{"compound": "Ac2NiBaO5", "space_group": "Immm, orthorhombic", "method": "r2SCAN+U", "largest atomic moment [μB]": 1.63, "magnetisation [T]": 0.00, "lead of parallel spins over the best other order [meV per magnetic atom]": -48}
{"compound": "Pd9Fe6Ce", "space_group": "R-3m, rhombohedral", "method": "r²SCAN", "density [g/cm³]": 10.07, "energy above competing phases [meV/atom]": 75, "cohesive energy [eV/atom]": 4.53, "states at Fermi level [per eV per atom]": 0.47}
{"compound": "CdSnSBr2", "space_group": "Cmcm", "method": "DD-r2SCANH with spin-orbit coupling", "excess of the least direct gap over the band gap by DD-r2SCANH [eV]": 0.10}
{"compound": "In2Tm6B", "space_group": "Fm-3m, cubic", "method": "GGA-PBEsol", "density [g/cm³]": 9.37, "states at Fermi level [per eV per atom]": 0.53}
{"compound": "Cs2TlBr3", "space_group": "P-3m1", "method": "GGA-PBE", "net magnetic moment [μB per atom]": 0.00}
{"compound": "Nb2EuSi2C", "space_group": "P4/mmm, tetragonal", "method": "r²SCAN", "net magnetic moment [μB per atom]": 1.11}
{"compound": "Ba3V2O8", "space_group": "R-3m", "method": "r²SCAN", "net magnetic moment [μB per atom]": 0.00}
{"compound": "AgCsF5", "space_group": "P2_1, monoclinic", "method": "r²SCAN", "volume [Å³ per atom]": 18.2}